Compound & Symmetry & Theory & avg. Bader charge (Y) [e] & avg. Bader charge (Am) [e] & avg. Bader charge (S) [e] \\
\hline
Y3AmS6 & P2_1/m & r2SCAN & 2.04 & 1.79 & -1.32 \\